{"formula": "La₂PuTh₂", "sg": "Immm", "xc": "r2SCAN+rVV10", "bulk elastic modulus [GPa]": 33}
{"formula": "LaO₆TaTc", "sg": "C2/m", "xc": "r²SCAN", "energy gain of the lowest magnetic state found (collinear or noncollinear) over the trial's own order [meV per magnetic atom]": 0.0, "non-collinear energy gain ΔE at fixed cell and atomic positions [meV per magnetic atom]": 0.0, "energy gain of noncollinear order over the lowest collinear state [meV per magnetic atom]": 0.0, "noncoplanar stabilization energy relative to the most stable coplanar or collinear spin configuration [meV per magnetic atom]": 0.0, "energy of the FM state above the lowest magnetic order (collinear or noncollinear) [meV per magnetic atom]": 61, "magnetization allowing for noncollinear spins [T]": 0.00}